Computed values

| compound | space group | system | method | remark | result |
|---|---|---|---|---|---|
| Ni3Ti-type TiPd₃ | - | Au atom occupying a Pd lattice site (AuPd) (site 1 of 2), 8.33% Au doping | HSE06 | - | DOS near EF (about ±0.4 eV) 0.376 states/eV per atom |
| InAl₃N₂As₂ | P3m1 | (112̄0)-oriented surface, 3.6 Å slab | PBEsol | - | theoretical energy gap 1.96 eV |
| Na2Li2CaBi2 | R-3m | (11-20) surface, 4.9 Å film | HSE06 | - | nearest-neighbor distance averaged over all atoms 2.942 Å; slab thickness between the outermost nuclei 2.850 Å; shortest nearest-neighbor distance 2.818 Å |
| At (astatine) | Cmce | 2D form, layer count 3 | HSE12s | - | theoretical smallest valence-to-conduction band gap at the same k-point 1.609 eV |
| Sc₅RuAu₄ | P4/mmm | Lu atom occupying a Sc lattice site (LuSc) (site 1 of 3), 10% Lu doping | HSE06 | - | DOS near EF (about ±0.4 eV) 0.475 states/eV per atom |
| Hf7TiC8 | C2/m | Sc substituting for Hf (site 4 of 4), 1 in 14 | PBEsol | - | energy of substitution 1.10 eV |
| Zr4PtCu | P4/mmm | neutral Zr vacancy (14-fold site), 24-atom cell | HSE06 | - | DOS near EF (about ±0.4 eV) 0.652 states/eV per atom |
| Ti₃MoRu₂ | P4/mmm | (110)-oriented surface, 8.7 Å slab | r2SCAN | - | vacuum work function 4.47 eV |
| imiterite Ag₂HgS₂ | - | (010)-oriented surface, 11.8 Å slab | PBEsol | - | electron affinity χ 4.84 eV |
| HfZrSSe₃ | Cm | - | PET-MAD-S 1.6+D3(BJ) (machine-learned potential) | - | bulk modulus K 35 GPa |
| Pt₆Ni₂Al | C2/m | (001)-oriented surface, 7.7 Å slab | PBEsol | - | net spin moment 0.00 μB/atom |
| Cs₂Ag₂ZrS₃Se | P1 | Bi atom occupying a S lattice site (BiS) (site 1 of 3), 1 in every 12 substituted | HSE06 | - | theoretical width of the largest electronic gap close to EF 1.277 eV; theoretical gap between the highest occupied and lowest unoccupied levels 1.277 eV; total spin magnetic moment of the cell 1 Bohr magnetons; largest atomic spin magnetic moment 0.338 Bohr magnetons |
| BaLa₂Se₃ | P3̄m1 | (101̄0)-oriented surface, 3.8 Å slab | r2SCAN+rVV10 | - | DOS near EF (about ±0.2 eV) 0.903 states/eV per atom |
| Hf₂ZrIrAu₂Al₃ | Amm2 | (010)-oriented surface, 5.8 Å slab | PBEsol | - | theoretical energy gap 0.00 eV |
| CoNi₃Cu₁₀ | C2 | - | MACE-MPA-0 (machine-learned potential) | - | formation energy from the elements 0.05 eV per atom |
| Mg2La3In | C2/m | Hg substituting for In, 1 in 4 | SevenNet-l3i5 (machine-learned potential) | - | energy of substitution 0.21 eV |
| RhPt₂Al₃ | P4/mmm | (110)-oriented surface, 10.3 Å slab | optB88-vdW | - | vacuum work function 4.81 eV |
| SrRh4Ga6 | P-6m2 | neutral H interstitial, 33-atom cell | HSE06 | - | DOS near EF (about ±0.4 eV) 0.319 states/eV per atom |
| ordered Mg₀.₅Zn₀.₅O | Pna2₁ | (100)-oriented surface, 11.3 Å slab | r2SCAN | - | electron affinity χ 3.26 eV |
| CuAuAgZn₄ | P2/m | - | PET-OMat-S (machine-learned potential) | - | elastic Debye temperature θD 212.7 K |
| TiV₃O₈ | Pm | - | PBEsol | - | DOS near EF (about ±0.4 eV) 0.352 states/eV per atom; DOS spin polarization near EF 73.82 %; largest atomic spin magnetic moment 0.842 Bohr magnetons |
| RbSbTe2 | R-3m | Se substituting for Te, 1 in 14 | RS-DDH | - | theoretical width of the largest electronic gap close to EF 1.118 eV; theoretical gap between the highest occupied and lowest unoccupied levels 1.118 eV |
| Nb₂Mn₂Ni₂AlGa | P4̄m2 | - | LDA | - | volume 12.6 Å³/atom |
| La6SeSO6 | R3 | - | SevenNet-0 (machine-learned potential) | - | transverse elastic wave velocity in the polycrystal 2.292 km/s; elastic Debye temperature θD 271.4 K |
| LaCo4B | P6/mmm | Ca substituting for La (20-fold site), 1 in 6 | PBEsol+DMFT | - | largest persistent d-electron local moment in the paramagnet 1.263 Bohr magnetons; largest instantaneous d-shell moment m_inst 1.738 Bohr magnetons |
| BaAu6Ge | R-3m | (11-20) surface, 10.2 Å film | r2SCAN+D3(BJ)-ATM | - | DOS near EF (about ±0.2 eV) 0.275 states/eV per atom |
| Cu₃AsTe₄ | Pmn2₁ | (110)-oriented surface, 10.9 Å slab | r2SCAN | - | theoretical energy gap 0.00 eV |
| HgBi₂ | P3̄m1 | (101̄0)-oriented surface, 3.9 Å slab | r2SCAN | - | nearest-neighbor distance averaged over all atoms 2.961 Å; slab thickness between the outermost nuclei 1.804 Å; shortest nearest-neighbor distance 2.961 Å |
| Hf₃Pt₂PdZnIn₂ | - | (010)-oriented slab, thickness ≈ 13 Å, indexed as {10-10} in the underlying hexagonal cell, Al substituted for the outermost In | PBEsol | - | DOS near EF (about ±0.2 eV) 0.658 states/eV per atom |
| MnCo5Ga2 | I4/mmm | (100) surface, 8.0 Å film | HSE06 | - | DOS near EF (about ±0.2 eV) 0.228 states/eV per atom; DOS spin polarization near EF 9.98 %; largest atomic spin magnetic moment 4.035 Bohr magnetons |
| Rb₂KCoH₆ | Fm3̄m | (110)-oriented surface, 11.7 Å slab | BEEF-vdW | doubtful: it includes the strain energy of another functional's geometry | surface energy 0.46 J m-2 |
| ordered Hf₀.₅Ti₀.₅N | I4₁/amd | (001)-oriented surface, 6.5 Å slab | r2SCAN | - | vacuum work function 2.29 eV |